## Ag2FeY8 (#12)
DFT (r2SCAN) results
electric field gradient (EFG) Vzz at iron nuclei: -8.17 ×10²¹ V/m²
EFG asymmetry parameter η at the Fe site: 0.30
electric field gradient (EFG) Vzz at silver nuclei: -9.34 ×10²¹ V/m²
EFG asymmetry parameter η at the Ag site: 0.42

## HfRhIrSn (I-4m2)
DFT (r2SCAN) results
electric field gradient (EFG) Vzz at iridium nuclei: -9.38 ×10²¹ V/m²
EFG asymmetry parameter η at the Ir site: 0.00
magnitude of the Ir quadrupole coupling constant: 185 MHz
position of the highest-frequency peak in the iridium NQR spectrum: 92.5 MHz

## Tl2HgI2Br2 (Ama2)
r2SCAN+rVV10 results
electric field gradient (EFG) Vzz at mercury nuclei: -11.4 ×10²¹ V/m²
EFG asymmetry parameter η at the Hg site: 0.46
magnitude of the Hg quadrupole coupling constant: 106 MHz
position of the highest-frequency peak in the mercury NQR spectrum: 55.0 MHz

## HgAgTlBr4 (#11)
r2SCAN+rVV10 results
electric field gradient (EFG) Vzz at mercury nuclei: 32.9 ×10²¹ V/m²
EFG asymmetry parameter η at the Hg site: 0.75

## BiBaO3 (#148)
DFT (r2SCAN) results
electric field gradient (EFG) Vzz at bismuth nuclei: 6.87 ×10²¹ V/m²

## AuLaBaSe2S (#63)
r2SCAN+rVV10 results
electric field gradient (EFG) Vzz at gold nuclei: -7.49 ×10²¹ V/m²
EFG asymmetry parameter η at the Au site: 0.59
magnitude of the Au quadrupole coupling constant: 99.1 MHz
position of the highest-frequency peak in the gold NQR spectrum: 52.3 MHz

## InPt2Sc2 (#127)
DFT (r2SCAN) results
electric field gradient (EFG) Vzz at platinum nuclei: 26.5 ×10²¹ V/m²
EFG asymmetry parameter η at the Pt site: 0.29

## AuTi2C (#166)
DFT (r2SCAN) results
electric field gradient (EFG) Vzz at gold nuclei: -29.0 ×10²¹ V/m²
EFG asymmetry parameter η at the Au site: 0.00

## Ga2Ir2MgY (#164)
DFT (r2SCAN) results
electric field gradient (EFG) Vzz at iridium nuclei: 12.1 ×10²¹ V/m²
EFG asymmetry parameter η at the Ir site: 0.00
magnitude of the Ir quadrupole coupling constant: 238 MHz
position of the highest-frequency peak in the iridium NQR spectrum: 119 MHz

## Hg2BaNa6 (#123)
DFT (r2SCAN) results
electric field gradient (EFG) Vzz at mercury nuclei: -10.7 ×10²¹ V/m²
EFG asymmetry parameter η at the Hg site: 0.00

## IrAsTe4 (#10)
r2SCAN+rVV10 results
electric field gradient (EFG) Vzz at iridium nuclei: 5.13 ×10²¹ V/m²
EFG asymmetry parameter η at the Ir site: 0.91
magnitude of the Ir quadrupole coupling constant: 101 MHz
position of the highest-frequency peak in the iridium NQR spectrum: 57.2 MHz

## AuCaBa (#14)
DFT (r2SCAN) results
electric field gradient (EFG) Vzz at gold nuclei: -9.12 ×10²¹ V/m²
EFG asymmetry parameter η at the Au site: 0.16
magnitude of the Au quadrupole coupling constant: 121 MHz
position of the highest-frequency peak in the gold NQR spectrum: 60.6 MHz

## AgCe3K4S8 (#166)
r2SCAN+rVV10 results
electric field gradient (EFG) Vzz at silver nuclei: 2.83 ×10²¹ V/m²
EFG asymmetry parameter η at the Ag site: 0.00

## Al3AuTi2 (#194)
DFT (r2SCAN) results
electric field gradient (EFG) Vzz at gold nuclei: 3.76 ×10²¹ V/m²
EFG asymmetry parameter η at the Au site: 0.00

## La3Pt2AgIn3 (P-62m)
DFT (r2SCAN) results
electric field gradient (EFG) Vzz at platinum nuclei: 42.8 ×10²¹ V/m²
EFG asymmetry parameter η at the Pt site: 0.00

## GaCaSr2 (#82)
DFT (r2SCAN) results
electric field gradient (EFG) Vzz at calcium nuclei: -2.28 ×10²¹ V/m²
EFG asymmetry parameter η at the Ca site: 0.82
magnitude of the Ca quadrupole coupling constant: 2.25 MHz
position of the highest-frequency peak in the calcium NQR spectrum: 0.447 MHz
electric field gradient (EFG) Vzz at gallium nuclei: 3.06 ×10²¹ V/m²
EFG asymmetry parameter η at the Ga site: 0.70